Simulation summary

tetragonal SrCuSF [P4/nmm, no. 129], native fluorine interstitial
functional: r2SCAN with HSE06 band edges
remark: further charges may be stable
(0/-) acceptor level above the valence band: 0.57 eV
(0/-) acceptor level below the conduction band: 2.30 eV

AgIn(SO4)2 [C2/m], interstitial H
functional: HSE06
(+/-) transition level above the valence band: 3.17 eV
(+/-) transition level below the conduction band: 1.14 eV

ferroelectric LiNbO3, zirconium at the lithium position
functional: HSE06
(3+/2+) triple donor level above the valence band: 4.06 eV
(3+/2+) triple donor level below the conduction band: 1.06 eV

monoclinic Sr3Si2As4 [C2/c, no. 15], hydrogen interstitial
functional: DD-RSH-CAM
(+/-) transition level above the valence band: 1.15 eV
(+/-) transition level below the conduction band: 0.44 eV

orthorhombic AlF3 [Cmcm, no. 63], beryllium at the aluminum position, 4a site at (0, 0, 0)
functional: r2SCAN with HSE06 band edges
remark: further charges may be stable
(0/-) acceptor level above the valence band: 3.81 eV
(0/-) acceptor level below the conduction band: 6.45 eV

molybdenite (MoS2) [P6_3/mmc, no. 194], complex formed by a hydrogen interstitial and a sulfur vacancy
functional: r²SCAN
(+/0) donor level above the valence band: -0.01 eV
(0/-) acceptor level above the valence band: 0.50 eV

orthorhombic BaYAgSe3 [Cmcm, no. 63], magnesium at the yttrium position
functional: r2SCAN+rVV10 with HSE06 band edges
(0/-) acceptor level above the valence band: 0.03 eV
(0/-) acceptor level below the conduction band: 2.04 eV

rhombohedral Sr2O(CN2) [R-3m, no. 166], nitrogen vacancy
functional: r2SCAN with HSE06 band edges
remark: further charges may be stable
(+/0) donor level above the valence band: 3.86 eV
(+/0) donor level below the conduction band: 1.05 eV
(0/-) acceptor level above the valence band: 4.41 eV
(0/-) acceptor level below the conduction band: 0.50 eV
(-/3-) transition level above the valence band: 4.88 eV
(-/3-) transition level below the conduction band: 0.03 eV